| Compound | Space group | System | observed | Functional | Electron affinity [eV] |
|---|---|---|---|---|---|
| CdSnTe₃ | R3m | (112̄0) surface plane, 4.4 Å film | - | DFT (PBE) | 3.95 |
| MgCdSe₂ | R3m | (112̄0) surface plane, 6.4 Å film | - | HSE06 hybrid DFT | 3.47 |
| NaCl-type BaS | - | (110) surface plane, 6.7 Å film | BaS (cubic, Fm-3m): electron affinity = 0.84 eV (800 K) | revPBE+D3 | 1.47 |
| α-SnO | P4/nmm | sheet, 1 layer | SnO (P4/nmm): electron affinity = 3.8 eV (printed film about 4 nm thick, UPS) | DFT-LDA | 2.47 |
| ScInN₂ | P4/mmm | (110) surface plane, 4.6 Å film | - | rSCAN | 3.64 |
| InAlZnO₄ | R3m | (112̄0) surface plane, 6.6 Å film | - | r2SCAN meta-GGA | 4.08 |
| CdMgSSe | R3m | (112̄0) surface plane, 4.2 Å film | - | HSE06@PBE | 3.32 |
| Ag₃Br₂I | I4/mmm | (110) surface plane, 8.7 Å film | - | PBE+D3 | 3.97 |